First-principles data

We ran DFT-r2SCAN on hexagonal SnMn$_3$Ge$_2$ (space group P6/mmm, hexagonal) and found that its maximum phonon frequency is 320 1/cm.